r2SCAN gives orthorhombic Sc2InIrO8 in Cmmm (at 600 K) a phononic part of the thermal conductivity for heat flow along the crystallographic a axis of 5.2 W/m·K, a lattice thermal conductivity along [010] of 3.8 W/m·K and a κL along c of 5.2 W/m·K.
HSE06 with spin–orbit coupling predicts that monoclinic Bi3ScSe6 in P2_1/m has a Seebeck coefficient S of the undoped material at 300 K along the principal axis of lowest conductivity of -179 μV K⁻¹, a Seebeck coefficient S of the undoped material at 600 K along the principal axis of lowest conductivity of 373 μV K⁻¹ and a Seebeck coefficient S of the undoped material at 900 K along the principal axis of lowest conductivity of 258 μV K⁻¹.